First-principles data

compound & space group & system & functional & result \\
\hline
Al$_{2}$CN$_{2}$W & R3m & - & r²SCAN, from the optical spectrum & intraband plasma energy ħω_p 2.33 eV \\
CsBa$_4$SrTa$_3$Nb$_3$O$_{18}$ & Pmm2 & - & r²SCAN & energy width ΔE of the transparent range above the lowest plasmon resonance 2.64 eV; energy width of the hyperbolic regime 0.00 eV; chroma C* 68; lightness index L* 41; red–green coordinate a* 64; b* 24 \\
Ga2TaNb3O12 & Cmmm & (010) surface & r²SCAN & surface energy σ 0.87 J m-2 \\
Ba5Bi6O18 & P321 & - & r²SCAN, from the optical spectrum & intraband plasma energy ħω_p 3.60 eV \\
LiRhTiO$_4$ & Imma & - & r²SCAN & cell volume per atom 10.6 Å3/atom \\
La$_3$BiSe$_3$ & Pm$\bar{3}$m & - & r²SCAN+rVV10 & density ρ 5.90 g/cm^3; decomposition energy ΔE$_d$ (compound minus competing phases) 278 meV atom⁻¹; cohesive energy 5.10 eV per atom \\
Ca4HoO(BO3)3 & Cm & - & Boltzmann equation in r²SCAN & relative coherence contribution to the lattice thermal conductivity at 300 K (BTE, r2SCAN) 34.00 %; lattice thermal conductivity anisotropy κ$_{max}$/κ$_{min}$ at 300 K (r2SCAN) 1.4; lattice thermal conductivity along the least conductive direction at 300 K (r2SCAN) 1.44 W m-1 K-1; mean fractional phonon linewidth ⟨Γ/ω⟩ at T = 300 K from r²SCAN 5.7 %; orientation-averaged phonon thermal conductivity at 300 K from r²SCAN Boltzmann transport calculations 1.66 W m-1 K-1 \\
CuMo$_2$O$_7$ & C2 & - & derived from Berry phases for the Born charges (r²SCAN) & largest principal Born effective charge of Mo 9.06 e \\